Simulation summary

Compound, Space group, System, Functional, Result
Ti₂Se₂S, R-3m, -, r2SCAN+rVV10, calculated E_g (1L) 0.00 eV
ZrTiO₄, P2/c, Ti_Zr center, r2SCAN with HSE06 band edges, number of unpaired electrons in the +3 charge state 1; number of unpaired electrons in the +2 charge state 0.00; number of unpaired electrons in the 0 charge state 0.00; number of unpaired electrons in the -1 charge state 1